First-principles data

Crystal  Case  Functional  Remark  TS energy relative to separated reactants [eV]  Transition-state energy difference between the inhibited and uninhibited surfaces (inhibited − uninhibited, each at its best site) [eV]
OH-terminated amorphous HfO₂ (6.7 OH nm⁻²)  reaction O-H* + HfCpCl3 → O-Hf(C5H5)Cl2* + HCl (HfCpCl3 = trichloro(cyclopentadienyl)hafnium) at a full inhibitor layer of aniline (bound by aniline + OH* → C6H6N* + H2O; 4.2 per nm²), 1.19 nm² of surface per supercell  optB88-vdW//r2SCAN+rVV10  not checked against measurements; a higher saddle may lie on the way; from a constrained structure, not a true saddle; one patch of a glass that a learned potential made; the products lie above the transition state  1.78  2.97